1. hexagonal Ti6Si2P(0001) slab (P-62m), Ti3Si2 termination above Ti3P and, on the other side, Ti3P termination above Ti3Si2: r2SCAN average surface energy 2.31 J m⁻², tensile surface stress averaged over both faces and all in-plane directions 1.3 N/m
2. silicon, B_Si-Ga_Si complex: r2SCAN relative energy of the most stable configuration found at 3.85 Å separation (q = -2, closest pair set to zero) -0.13 eV, relative energy of the most stable configuration found at 4.52 Å separation (q = -2, closest pair set to zero) -0.15 eV, relative energy of the most stable configuration found at 5.45 Å separation (q = -2, closest pair set to zero) -0.20 eV
3. monoclinic CrAlLa3S7(100) slab (P21), La termination above LaS2: r2SCAN isotropic part of the surface stress tensor (positive for tension) -0.1 N/m
4. marcasite-type osmium ditelluride, point defect As_Te, in the growth regime where the defect forms most readily: r²SCAN with HSE06 band edges midgap formation energy 0.69 eV
5. baddeleyite-type hafnium oxide, Si_Hf-v_Hf complex: PBE0 (remark: Si_Hf–v_Hf(-4) may not be converged; Si_Hf–v_Hf can rearrange into a lower defect; v_Hf(-4) may not be converged) binding energy for Si_Hf (q = 0) + v_Hf (q = -4) → (Si_Hf-v_Hf) (q = -4) (isolated defects minus complex) 2.35 eV
6. orthorhombic V2MnCs2O6Br2(010) slab (Cmm2), O termination above Cs, from the bulk band edges: r²SCAN+U ionization energy 5.16 eV
7. La3NbO7 (Cmcm), La migration by the vacancy mechanism, charge: 3, path: the easiest: HSE06 on a learned potential's paths migration barrier 1.74 eV
8. russellite bismuth tungstate, point defect v_O, at (0.24, 0.5, 0.78), Wyckoff 4a: r²SCAN with HSE06 band edges (remark: further charges may be stable) E_ZPL (hole capture, initial charge 0) 2.55 eV, structural relaxation energy after a defect of charge 0 captures a hole 0.89 eV, average phonon energy ⟨ħω⟩ for hole trapping at a defect of charge 0 40 meV, lower bound on the electron–phonon coupling strength (Huang–Rhys S) for hole capture at defect charge 0 22.3, classical activation barrier to radiationless hole capture at a centre of charge 0 0.77 eV, luminescence band maximum for radiative capture of a hole by the defect with charge 0 1.66 eV